DFT results

r2SCAN meta-GGA predicts that Ca2 Pd1 Pt3 Si4 (P-4m2) has an interband ε2 (3 eV) of 6.6 and an interband ε2 (5 eV) of 6.2.
HSE06 hybrid DFT predicts that C5H5Ag2Cl2NS (P2_1/c) has a computed band gap of 2.8 eV.